Calculated properties

Task: estimate the GGA-PBE result for Ni₂Fe in No. 139.
Answer: lowest optical phonon at the zone centre (negative if imaginary) 173.4 cm⁻¹

Task: estimate the EAM (force field) result for Fe2PtPd in I4/mmm.
Answer: lowest optical phonon at the zone centre (negative if imaginary) 105.0 cm⁻¹

Task: estimate the GGA-PBEsol result for Sn₄GeS₃Te₂ in No. 160.
Answer: lowest optical phonon at the zone centre (negative if imaginary) 34.22 cm⁻¹

Q: What does GGA-PBEsol give for AlIn₂PAs₂ in No. 44?
A: The lowest optical phonon at the zone centre (negative if imaginary) is 50.57 cm⁻¹.

Q: What does PET-OMat-S (machine-learned potential) give for MoTiGeSi₃ in No. 5?
A: The lowest optical phonon at the zone centre (negative if imaginary) is 151.2 cm⁻¹.

Task: estimate the SevenNet-l3i5 (machine-learned potential) result for Bi₄PO₄Cl in No. 12.
Answer: lowest optical phonon at the zone centre (negative if imaginary) 22.57 cm⁻¹

Q: What does SevenNet-0 (machine-learned potential) give for ordered AlAs₀.₂₅Sb₀.₇₅ in No. 8?
A: The lowest optical phonon at the zone centre (negative if imaginary) is 57.12 cm⁻¹.

Task: estimate the PET-OMat-S+D3(BJ) (machine-learned potential) result for Sn₃GeS₄Se₄ in No. 156.
Answer: lowest optical phonon at the zone centre (negative if imaginary) 65.00 cm⁻¹